Formula & Space group & System & Functional & Density of states within about 0.4 eV of the Fermi level [states/eV per atom] \\
\hline
VNi$_{2}$ intermetallic & C2/m & - & DFT (LDA) & 0.873 \\
hafnium niobium carbide Hf$_{2}$Nb$_{3}$C$_{5}$ & C2/m & tantalum substituting for niobium (Ta$_{\mathrm{Nb}}$) (site 1 of 2), 1/9 substitution & DFT-HSE06 & 0.232 \\